| Formula | System | Functional | Remark | Average O-Y back-bond ICOHP before surface modification (bonds that stay intact, surface O that receives 1 added H) [eV] | Mean ICOHP per intact O–Y back bond in the modified surface, surface O carrying 1 added H [eV] |
|---|---|---|---|---|---|
| initially bare bixbyite Y2O3(111), after adsorbing 6.2 HBr per nm² | 1.94 nm² cell | r2SCAN+rVV10 | a rebuilt layer, which a real surface needn't reach; from a provisional projection | -4.45 | -2.91 |